Computed values

Formula; Space group; Method; V/N [Å³/atom]
tetragonal ordered ZnTe0.5S0.5; P-4m2, tetragonal; PBEsol; 23.9
cubic NbLi3S4; P-43m, cubic; PBE; 28.3
monoclinic PdNi2Ti5Si8; Pm, monoclinic; MACE-MPA-0 (machine-learned potential); 14.2
rhombohedral HfSiC2; R3m, rhombohedral; PBEsol; 13.0